DFT results

[DFT (PBEsol)] Cs2RhF4Cl2 [No. 139], neutral Cl monovacancy (V_Cl), pure-element reservoirs, 36-atom supercell: defect formation enthalpy ΔH_f = 1.41 eV
[HSE06 hybrid DFT] KLi2SbSe4 [I-42m]: E_f = -0.92 eV atom⁻¹